DFT results

With r2SCAN molecular dynamics, we obtain for the recoil ejection of SiF from the surface of Si(100)-(2×1), with one F on each dimer atom (kick 50° from the outward normal at a random open azimuth to the group SiF as a whole, which has 3 Si-Si bonds to the surface and whose Si lies 1.51 Å below the highest atom, 1.18 nm² cell at 0 K) (remark: not checked against measurements) an est. post-escape outward K.E. of SiF2 (recoil energy 8.608 eV) of 0.59 eV, an est. post-escape outward K.E. of SiF2 (recoil energy 10.91 eV) of 1.37 eV and an est. post-escape outward K.E. of SiF2 (recoil energy 14.04 eV) of 2.15 eV.